DFT results

| Compound | Case | Functional | Remark | Result |
|---|---|---|---|---|
| amorphous ZrO2 | reaction Zr-O + H2 → Zr-H + H-O of one molecule with one Zr-O bond, at one 2.07 Å bond picked for a low transition state, with the attacked Zr bonded to 6 O, and the leaving O to 3 Zr at angles of 126° and 129° to the bond, with the molecule beside it, before it reacts | r²SCAN+rVV10 | a learned potential made the glass; other bonds change too | net Bader charge of the zirconium atom under attack 2.68 e; Bader charge on the leaving O atom -1.30 e; Bader charge of the molecule-derived attacking H -0.05 e; Bader effective charge of the H atom that undergoes transfer 0.03 e |
| non-crystalline ZrSiO4 | reaction Zr-O + H2O → Zr-OH + H-O of one molecule with one Zr-O bond, at one 2.23 Å bond picked as typical, with the attacked Zr bonded to 7 O, and the leaving O to 4 Zr at angles of 97°, 109° and 140° to the bond, in the product | r²SCAN+rVV10 | a learned potential made the glass; other bonds change too; the attacked bond doesn't fully break | net Bader charge of the zirconium atom under attack 2.72 e; Bader charge on the leaving O atom -1.31 e; Bader charge on the O atom of the molecule -1.30 e; Bader effective charge of the H atom that undergoes transfer 0.59 e |
| non-crystalline Zr2Al2O7 | reaction Zr-O + HF → Zr-F + H-O of one molecule with one Zr-O bond, at one 2.38 Å bond picked as typical, with the attacked Zr bonded to 7 O, and the leaving O to 1 Al and 3 Zr at angles of 87°, 90° and 129° to the bond, before the molecule comes | r²SCAN+rVV10 | a learned potential made the glass | net Bader charge of the zirconium atom under attack 2.66 e; Bader charge on the leaving O atom -1.46 e |